DFT results

Q: What does MACE-MPA-0 (machine-learned potential) give for ZrHf₄C₂N₃ (Imm2, orthorhombic) ((001) plane strained biaxially by -0.5%)?
A: The volume is 12.0 Å³/atom.

Task: estimate the GFN1-xTB (tight binding) result for ordered Sn₀.₂₅Si₀.₇₅C (P3m1, trigonal) ((0001) plane strained biaxially by -3%).
Answer: theoretical band gap 1.48 eV